monoclinic Ta4Cu3AgAl4 (P2/m) / r2SCAN / average bond length from Cu to its 6 closest atoms: 2.481 Å / average bond length from Ag to its 6 closest atoms: 2.534 Å
monoclinic Li2CuVS3Se (Cm) / HSE06 / average bond length from Cu to its 6 closest atoms: 2.465 Å / average bond length from Li to its 6 closest atoms: 2.663 Å